First-principles data

We ran rev-vdW-DF2 on the reaction SiH2I2* → SiH2I* + I* on Si-terminated CoSi2(111) precovered with 2.7 Me-amd per nm² (1.49 nm² cell, Me-amd: N,N'-dimethylacetamidinate) (remark: the layer has a lower arrangement that the search missed; the barrier may be too low, as DFT didn't follow the whole path) and found that its I-Si distance in the transition state (breaking bond) is 2.72 Å, its magnitude of the transition state's imaginary frequency (rigid slab) is 113 cm-1, its net Bader charge on the adsorbate in the transition state is -0.37 e and its zero-point correction to the forward barrier is -0.03 eV.